First-principles data

Crystal; System; Functional; Remark; Reaction energy per molecule (from the uncoated surface and the gas, negative if favourable) [eV]; Work function of the uncoated surface [eV]
bare (111)-oriented platinum surface; ordered monolayer of the phosphonic acid C10H6F17O3P (R-PO(OH)2 → RPO3H* + ½ H2, R = 1H,1H,2H,2H-perfluorodecyl), molecules packed at 3 per nm², 1 to a cell; BEEF-vdW on rev-vdW-DF2 geometries; not checked against measurements; -1.12; 5.92
bare (111)-oriented rhodium surface; ordered monolayer of the alcohol C12H26O (R-OH → RO* + ½ H2, R = dodecyl), molecules packed at 5.36 per nm², 1 to a cell; BEEF-vdW on rev-vdW-DF2 geometries; not checked against measurements; -0.72; 5.36